When MoO2Cl2 adsorbed on a full inhibitor layer of hexafluoroacetylacetone (enol) (bound by Hhfac + OH* → C5HO2F6* + H2O; 2.7 per nm²), less one molecule per cell, on a-Al2O3 with a surface OH coverage of 7.2 per nm² (1.11 nm² cell) is calculated with r2SCAN+rVV10 (remark: not checked against measurements; one patch of a glass that a learned potential made; the slab has a lower form), the energy change on adsorption of the intact molecule (negative if bound) is -0.81 eV.

We ran optB88-vdW//r2SCAN+rVV10 on 1,3-diisopropylimidazol-2-ylidene adsorbed on pristine W(110) (1.13 nm² cell) (remark: not checked against measurements) and found that its energy change on adsorption of the intact molecule (negative if bound) is -3.38 eV.

When Mo(CO)6 adsorbed on a full inhibitor layer of 1,2,4-triazole (bound by triazole + OH* → C2H2N3* + H2O; 3.4 per nm²) on a-SiO2 with a surface OH coverage of 4.1 per nm² (1.45 nm² cell) is calculated with r2SCAN+rVV10 (remark: not checked against measurements; one patch of a glass that a learned potential made; the slab has a lower form), the energy change on adsorption of the intact molecule (negative if bound) is -0.61 eV.

When (cyclopentadienyl)tris(dimethylamido)hafnium adsorbed on a full inhibitor layer of butylamine (bound by BuNH2 → C4H11N*; 1.7 per nm²) on amorphous Si3N4 with surface densities of 4.3 NH2 and 4.3 NH per nm² (1.16 nm² cell) is calculated with HSE06-D3(BJ)//r2SCAN+rVV10 (remark: not checked against measurements; one patch of a glass that a learned potential made; the slab has a lower form), the energy change on adsorption of the intact molecule (negative if bound) is -1.10 eV.